Computed values

* BaSc2Sn2O in P4/mmm: r2SCAN electrons per atom (filled shells, Ba 5p) 6.0, band centre from the Fermi level (filled shells, Ba 5p) -13.20 eV, electrons per atom (filled shells, Sc 3d) 1.6, band centre from the Fermi level (filled shells, Sc 3d) -2.10 eV, electrons per atom (filled shells, Sn 5s) 1.5, band centre from the Fermi level (filled shells, Sn 5s) -7.12 eV
* Y2FeSi2 in Immm: r2SCAN electrons per atom (filled shells, Y 4d) 2.2, band centre from the Fermi level (filled shells, Y 4d) -2.07 eV, electrons per atom (filled shells, Fe 3d) 6.7, band centre from the Fermi level (filled shells, Fe 3d) -2.59 eV, electrons per atom (filled shells, Si 3p) 3.1, band centre from the Fermi level (filled shells, Si 3p) -2.88 eV
* Sr4Mn3Ge3O15 in P63/m: r2SCAN+U electrons per atom (filled shells, Mn 3d) 4.9, band centre from the Fermi level (filled shells, Mn 3d) -4.29 eV, electrons per atom (filled shells, Ge 4s) 0.5, band centre from the Fermi level (filled shells, Ge 4s) -8.40 eV, electrons per atom (filled shells, Ge 4p) 1.0, band centre from the Fermi level (filled shells, Ge 4p) -5.46 eV
* Nb4GaC2 in Cmcm: r2SCAN electrons per atom (filled shells, C 2p) 3.2, band centre from the Fermi level (filled shells, C 2p) -4.36 eV
* Mg6InBi5 in P-1: r2SCAN+rVV10 electrons per atom (filled shells, Bi 6p) 4.2, band centre from the Fermi level (filled shells, Bi 6p) -2.42 eV
* CsErP4O12 in P21/c: r2SCAN electrons per atom (filled shells, O 2p) 5.0, band centre from the valence band top (filled shells, O 2p) -2.69 eV
* La3N2I3 in Cmcm: r2SCAN+rVV10 electrons per atom (filled shells, I 5p) 5.2, band centre from the valence band top (filled shells, I 5p) -2.65 eV
* Zr6Co2In in Immm: r2SCAN electrons per atom (filled shells, In 5p) 2.6, band centre from the Fermi level (filled shells, In 5p) -2.35 eV
* PdPt2Cu in R-3m: r2SCAN electrons per atom (filled shells, Pd 4d) 9.3, band centre from the Fermi level (filled shells, Pd 4d) -2.58 eV, electrons per atom (filled shells, Pt 5d) 9.0, band centre from the Fermi level (filled shells, Pt 5d) -3.30 eV, electrons per atom (filled shells, Cu 3d) 9.8, band centre from the Fermi level (filled shells, Cu 3d) -2.29 eV
* C8H11BO4 in P-1: r2SCAN+rVV10 electrons per atom (filled shells, O 2p) 4.5, band centre from the valence band top (filled shells, O 2p) -4.71 eV
* Mg7In2Ga in P3m1: r2SCAN electrons per atom (filled shells, In 5s) 1.6, band centre from the Fermi level (filled shells, In 5s) -5.92 eV, electrons per atom (filled shells, In 5p) 4.0, band centre from the Fermi level (filled shells, In 5p) -2.07 eV, electrons per atom (filled shells, Ga 4s) 1.7, band centre from the Fermi level (filled shells, Ga 4s) -6.39 eV
* NaYb(BH4)4 in C2/c: r2SCAN electrons per atom (filled shells, H 1s) 0.9, band centre from the valence band top (filled shells, H 1s) -2.63 eV
* TiAuGa in P63/mmc: r2SCAN electrons per atom (filled shells, Ti 3d) 2.9, band centre from the Fermi level (filled shells, Ti 3d) -1.88 eV, electrons per atom (filled shells, Au 5d) 9.5, band centre from the Fermi level (filled shells, Au 5d) -5.79 eV, electrons per atom (filled shells, Ga 4s) 1.3, band centre from the Fermi level (filled shells, Ga 4s) -7.39 eV
* Cs2AgMnCl5 in Cmc21: r2SCAN+U+rVV10 electrons per atom (filled shells, Cs 5p) 6.0, band centre from the valence band top (filled shells, Cs 5p) -6.53 eV, electrons per atom (filled shells, Ag 4d) 9.9, band centre from the valence band top (filled shells, Ag 4d) -1.57 eV, electrons per atom (filled shells, Mn 3d) 5.2, band centre from the valence band top (filled shells, Mn 3d) -2.93 eV
* Sr2Pb2HoCu3O8 in P4/mmm: r2SCAN+U electrons per atom (filled shells, Pb 6s) 1.8, band centre from the valence band top (filled shells, Pb 6s) -6.65 eV, electrons per atom (filled shells, Pb 6p) 1.2, band centre from the valence band top (filled shells, Pb 6p) -3.29 eV, electrons per atom (filled shells, Ho 5d) 1.2, band centre from the valence band top (filled shells, Ho 5d) -3.83 eV
* Au2ZnSn2 in P21/m: r2SCAN electrons per atom (filled shells, Au 5d) 9.7, band centre from the Fermi level (filled shells, Au 5d) -5.11 eV, electrons per atom (filled shells, Zn 3d) 10, band centre from the Fermi level (filled shells, Zn 3d) -7.83 eV, electrons per atom (filled shells, Sn 5s) 1.7, band centre from the Fermi level (filled shells, Sn 5s) -6.97 eV
* SrPt5P2 in Immm: r2SCAN electrons per atom (filled shells, Pt 5d) 8.9, band centre from the Fermi level (filled shells, Pt 5d) -3.78 eV, electrons per atom (filled shells, P 3p) 3.6, band centre from the Fermi level (filled shells, P 3p) -5.78 eV
* CsK2CuO2 in I4/mmm: r2SCAN electrons per atom (filled shells, O 2p) 5.3, band centre from the valence band top (filled shells, O 2p) -2.20 eV
* monoclinic CoGeO3: r2SCAN+U electrons per atom (filled shells, O 2p) 5.1, band centre from the valence band top (filled shells, O 2p) -3.84 eV
* TlMnGaSe3 in P21/m: r2SCAN+rVV10 electrons per atom (filled shells, Tl 6s) 1.9, band centre from the valence band top (filled shells, Tl 6s) -5.25 eV, electrons per atom (filled shells, Tl 6p) 1.0, electrons per atom (filled shells, Mn 3d) 5.3, band centre from the valence band top (filled shells, Mn 3d) -3.15 eV, electrons per atom (filled shells, Ga 4s) 1.1
* HfMoAs4 in Cm: r2SCAN electrons per atom (filled shells, Hf 5d) 3.1, band centre from the Fermi level (filled shells, Hf 5d) -2.99 eV, electrons per atom (filled shells, Mo 4d) 5.3, band centre from the Fermi level (filled shells, Mo 4d) -2.94 eV, electrons per atom (filled shells, As 4s) 1.6, band centre from the Fermi level (filled shells, As 4s) -11.18 eV
* Tl4Te2Se5 in Cm: r2SCAN+rVV10 electrons per atom (filled shells, Se 4p) 4.4, band centre from the valence band top (filled shells, Se 4p) -2.48 eV
* C8H10Br2Cl4N6O2Pd in P-1: r2SCAN+rVV10 electrons per atom (filled shells, Pd 4d) 8.8, band centre from the valence band top (filled shells, Pd 4d) -1.37 eV, electrons per atom (filled shells, C 2p) 2.1, band centre from the valence band top (filled shells, C 2p) -6.15 eV, electrons per atom (filled shells, O 2p) 4.6, band centre from the valence band top (filled shells, O 2p) -3.39 eV
* ZrTiSbP in P-3m1: r2SCAN electrons per atom (filled shells, Zr 4d) 3.2, band centre from the Fermi level (filled shells, Zr 4d) -2.81 eV, electrons per atom (filled shells, Ti 3d) 3.0, band centre from the Fermi level (filled shells, Ti 3d) -2.16 eV, electrons per atom (filled shells, Sb 5s) 1.6, band centre from the Fermi level (filled shells, Sb 5s) -9.68 eV
* Gd3ScO in Pm-3m: r2SCAN electrons per atom (filled shells, Gd 5d) 2.2, band centre from the Fermi level (filled shells, Gd 5d) -1.35 eV, electrons per atom (filled shells, Gd 4f) 7.0, band centre from the Fermi level (filled shells, Gd 4f) -5.31 eV, electrons per atom (filled shells, Sc 3d) 1.6, band centre from the Fermi level (filled shells, Sc 3d) -0.74 eV
* Mg2In2Sn in C2/c: r2SCAN electrons per atom (filled shells, In 5s) 1.5, band centre from the Fermi level (filled shells, In 5s) -5.09 eV, electrons per atom (filled shells, In 5p) 2.3, band centre from the Fermi level (filled shells, In 5p) -2.84 eV, electrons per atom (filled shells, Sn 5s) 1.7, band centre from the Fermi level (filled shells, Sn 5s) -7.30 eV
* Sc6MgSb2 in P-62m: r2SCAN electrons per atom (filled shells, Sc 3d) 1.9, band centre from the Fermi level (filled shells, Sc 3d) -1.17 eV, electrons per atom (filled shells, Sb 5s) 1.6, band centre from the Fermi level (filled shells, Sb 5s) -9.97 eV, electrons per atom (filled shells, Sb 5p) 4.0, band centre from the Fermi level (filled shells, Sb 5p) -3.25 eV
* MgZrZnIn in Pmmm: r2SCAN electrons per atom (filled shells, Zr 4d) 3.6, band centre from the Fermi level (filled shells, Zr 4d) -1.55 eV, electrons per atom (filled shells, Zn 3d) 10, band centre from the Fermi level (filled shells, Zn 3d) -7.15 eV, electrons per atom (filled shells, In 5s) 1.4, band centre from the Fermi level (filled shells, In 5s) -5.97 eV
* Rh3Zn2In2 in C2/m: r2SCAN electrons per atom (filled shells, In 5p) 2.2, band centre from the Fermi level (filled shells, In 5p) -3.66 eV
* La2Ni2Sn3 in Cmcm: r2SCAN electrons per atom (filled shells, La 5d) 2.3, band centre from the Fermi level (filled shells, La 5d) -2.20 eV, electrons per atom (filled shells, La 4f) 0.2, band centre from the Fermi level (filled shells, La 4f) -1.45 eV, electrons per atom (filled shells, Ni 3d) 8.9, band centre from the Fermi level (filled shells, Ni 3d) -1.47 eV
* SrAg6O4 in Pnna: r2SCAN electrons per atom (filled shells, Ag 4d) 9.7, band centre from the valence band top (filled shells, Ag 4d) -3.36 eV, electrons per atom (filled shells, O 2p) 5.1, band centre from the valence band top (filled shells, O 2p) -3.07 eV
* ScNiAuZn in F-43m: r2SCAN electrons per atom (filled shells, Sc 3d) 2.1, band centre from the Fermi level (filled shells, Sc 3d) -2.59 eV, electrons per atom (filled shells, Ni 3d) 9.0, band centre from the Fermi level (filled shells, Ni 3d) -1.58 eV, electrons per atom (filled shells, Au 5d) 9.6, band centre from the Fermi level (filled shells, Au 5d) -5.46 eV